Computed values

compound & symmetry & functional & remark & formation energy [eV/atom] \\
\hline
Ba$_2$ScZrO$_6$ & Fm-3m, cubic & HSE06 & doubtful: it includes the strain energy of another functional's geometry & -3.14 \\
BaTiMnP$_2$O & Pmmm, orthorhombic & HSE06 & doubtful & -1.45 \\